Calculated properties

Q: What does scalar-relativistic Hartree-Fock give for an isolated neutral Mg–Zn atom pair (lowest-energy electronic solution found, vs. two non-interacting atoms) (remark: not checked against measurements)?
A: The E_int at R = 1.8 Å is 4.779 eV, the E_int at R = 2 Å is 3.050 eV, the E_int at R = 2.2 Å is 1.833 eV, the E_int at R = 2.4 Å is 1.113 eV, the E_int at R = 2.6 Å is 0.703 eV and the E_int at R = 2.8 Å is 0.467 eV.

Q: What does scalar-relativistic Hartree-Fock give for an isolated neutral Sn–Pt atom pair (lowest-energy electronic solution found, vs. two non-interacting atoms) (remark: not checked against measurements)?
A: The E_int at R = 0.9 Å is 498.8 eV and the E_int at R = 1 Å is 317.8 eV.